First-principles data

Ti8C2N3 [R-3m, No. 166] was studied in r2SCAN meta-GGA, where its net magnetization equals 0.00 μB per atom.

Within r2SCAN meta-GGA, HgBe3Te4 [I-42m, No. 121] is found to have a net magnetization of 0.00 μB per atom.

Ni3Cu6Ag2Au2Al6 [I4/mmm, No. 139] was studied in r2SCAN meta-GGA, where its net magnetization equals 0.00 μB per atom.

Na3Ca2NbO6 [Fddd, No. 70] was studied in r2SCAN meta-GGA, where its net magnetization equals 0.00 μB per atom.

Within r2SCAN meta-GGA, Sc6N5F [C2/m] is found to have a net magnetization of 0.00 μB per atom.

Within r2SCAN meta-GGA, CsCl-type ZrOs is found to have a net magnetization of 0.00 μB per atom.

Within r2SCAN meta-GGA, KTlBa5Nb8O26 [C2/m, No. 12] is found to have a net magnetization of 0.00 μB per atom.

MgSnN2 [P4_12_12, No. 92] was studied in r2SCAN meta-GGA, where its net magnetization equals 0.00 μB per atom.

Nb2Mo2O11 [Pmn2_1, No. 31] was studied in r2SCAN meta-GGA, where its net magnetization equals 0.00 μB per atom.

Within r2SCAN meta-GGA, Ba2Rh2Cu4P5 [I4/mmm] is found to have a net magnetization of 0.00 μB per atom.

BaBeHF3 [Pnma, No. 62] was studied in r2SCAN meta-GGA, where its net magnetization equals 0.00 μB per atom.

Within r2SCAN meta-GGA, CaCdSi2P4 [Pc] is found to have a net magnetization of 0.00 μB per atom.

Within r2SCAN meta-GGA, CaAu4ZnIn [I-4m2, No. 119] is found to have a net magnetization of 0.00 μB per atom.

Li4Hf2O5 [P1] was studied in r2SCAN meta-GGA, where its net magnetization equals 0.00 μB per atom.

Cu2HgSnSe2S2 [C2, No. 5] was studied in r2SCAN meta-GGA, where its net magnetization equals 0.00 μB per atom.

Zn3Si5N8 [P1, No. 1] was studied in r2SCAN meta-GGA, where its net magnetization equals 0.00 μB per atom.

Within r2SCAN meta-GGA, WRe2N [P-6m2, No. 187] is found to have a net magnetization of 0.00 μB per atom.

Ti2WMoC4 [P6_3mc, No. 186] was studied in r2SCAN meta-GGA, where its net magnetization equals 0.00 μB per atom.

Within r2SCAN meta-GGA, Pd2Al [I4/mmm, No. 139] is found to have a net magnetization of 0.00 μB per atom.

NiRhCu2ZnAl3 [R3m, No. 160] was studied in HSEsol, where its net magnetization equals 0.00 μB per atom.

Within r2SCAN meta-GGA, Re2GaAlSi2 [Pmma, No. 51] is found to have a net magnetization of 0.00 μB per atom.

HgCdTeS [R3m, No. 160] was studied in HSE06+D3, where its net magnetization equals 0.00 μB per atom.

Cu3CdO4 [Pm-3n, No. 223] was studied in r2SCAN+U, where its net magnetization equals 0.00 μB per atom.

Within r2SCAN+U, orthorhombic CaVO3 is found to have a net magnetization of 0.00 μB per atom.